Compound	Symmetry	Functional	Result
Cu2Ga2W3MoO16	P1	HSEsol	cell volume per atom 10.6 Å³ per atom
HfSr<sub>2</sub>GeO<sub>6</sub>	I4<sub>1</sub>/amd	PBEsol	cell volume per atom 12.4 Å³ per atom
AlZn<sub>2</sub>AsSe<sub>2</sub>	Imm2	r²SCAN	hydrogenic donor binding energy 19.0 meV; a<sub>B</sub>* of a hydrogen-like donor 38.0 Å; total (electronic + ionic) dielectric constant ε<sub>0</sub> for screening of a point charge 10.0
Cu<sub>21</sub>IrRh<sub>6</sub>Mg<sub>14</sub>	R-3	r²SCAN	G-modulus 49 GPa; Young's modulus E 129 GPa